First-principles data

mBJ run on Ba2InBiO6 [P4/mmm], P4/mmm site ordering, fraction of unlike pairs = 33% finished: calculated energy band gap = 0.00 eV
r2SCAN run on Cs2NaSbO4 [I-4], at a pressure of 2 GPa finished: mean atomic volume = 20.5 A^3/atom
r2SCAN run on Mn14CrCo [P4/mmm], at a pressure of 16 GPa finished: density of states N(E) averaged over approximately EF ± 0.4 eV = 1.252 states/eV per atom
r2SCAN run on LiBaYICl5 [P1], in the unit cell of LiBaBiICl5 finished: mean nearest-neighbor separation = 2.685 Å, average distance from the Y site to its 6 nearest neighbors = 2.713 Å
PET-MAD-S 1.6 (machine-learned potential) run on Ag2ScSbSe4 [Cmme] finished: lowest zone-center optical phonon frequency (negative if imaginary) = -57.89 cm-1
r²SCAN+rVV10 run on PbSnS2 [Amm2], +2% (001) biaxial strain (remark: doubtful: the k-points may have missed a band edge, or a crossing of bands) finished: electron band mass = 0.22 m0
HSEsol run on Nb3AlN [Cmcm] finished: calculated energy band gap = 0.00 eV
HSE06 run on MgLa2SiO6 [R-3], -3.6% biaxial strain in the (0001) plane finished: calculated energy band gap = 5.13 eV
r²SCANh run on Mg2Si2SbPAs2 [P1] finished: calculated energy band gap = 1.61 eV
PBEsol run on Mo2RhNi5 [Amm2] finished: mean atomic volume = 11.9 A^3/atom
SevenNet-0+D3(BJ) (machine-learned potential) run on Pb2HfTiO6 [P4/mmm] finished: ΔHf = -2.50 eV atom⁻¹
HSE06 run on InAl3P2SbAs [Cm], -2% (100) biaxial strain finished: first-shell As bond distance (max.) = 2.479 Å, out-of-plane strain normal to (100) = 1.069 %
revTPSS run on TiCo4Ni [F-43m] (remark: doubtful) finished: density of states N(E) averaged over approximately EF ± 0.2 eV = 1.382 states/eV per atom, spin polarisation near the Fermi level = -74.15 %, largest atomic spin magnetic moment = 1.474 μB
LDA run on Cs3In3P2 [R-3m] finished: density of states N(E) averaged over approximately EF ± 0.2 eV = 1.163 states/eV per atom
vdW-DF2 run on Ru2CoNiAl4 [I-4m2] finished: ΔHf = -0.67 eV atom⁻¹
r2SCAN run on V2CrRh9 [P4/mmm] finished: net magnetic moment μ = 0.15 μB/atom
r2SCAN run on Rb3NbO4 [I-42m], +4.5% (100) biaxial strain (remark: doubtful) finished: hole eff. mass (directional harmonic avg.) = 4.117 m0
WC run on LaY4Cd5 [P4/mmm] finished: density of states N(E) averaged over approximately EF ± 0.2 eV = 1.181 states/eV per atom
PET-OMat-S (machine-learned potential) run on γ′-Ni3Al [Pm-3m], -1.6% uniaxial strain along [111] finished: energy relative to the unstrained structure = 2.863 meV per atom, uniaxial normal stress (compression negative) = -5.197 GPa
SCAN run on Sc2In3YN6 [P3m1] (remark: doubtful: it includes the strain energy of another functional's geometry) finished: ΔHf = -1.01 eV atom⁻¹
r2SCAN run on Mo2S2SeTe, freestanding sheet, biaxially strained in plane by +1.6% (remark: doubtful) finished: electron affinity (EA) = 4.65 eV
GAM run on beta-Mn2V2O7 [C2/m], -0.8% biaxial strain in the (001) plane (remark: without LO-TO splitting) finished: ω_max(Γ) = 844 cm-1
MS1 run on Ga3Al2P4As [R3m], +1% (0001) biaxial strain finished: electron band mass = 0.38 m0
r2SCAN run on Mn4NiC2As [P-6m2] finished: elastic stiffness c13 = 93.92 GPa, elastic stiffness c33 = 170.2 GPa, elastic stiffness c44 = 80.57 GPa, largest atomic spin magnetic moment = 2.736 μB, ν (Hill average) = 0.286, longitudinal wave speed cL in a polycrystal = 5.753 km s⁻¹